Simulation summary

HSE06 + spin-orbit coupling predicts that electrons in Ti3TeO8 (P1) has a highest power factor normalised by the relaxation time at 300 K of 12 ×10¹⁰ W/(m K² s), a highest power factor normalised by the relaxation time at 600 K of 17 ×10¹⁰ W/(m K² s) and a highest power factor normalised by the relaxation time at 900 K of 18 ×10¹⁰ W/(m K² s).
DFT (r2SCAN) predicts that BaCaZnP2 (Cmc21) (remark: signs depend on the cell's orientation) has a SHG coefficient d33 of -27.2 pm/V, a SHG coefficient d32 of -5.80 pm/V and a SHG coefficient d31 of 0.74 pm/V.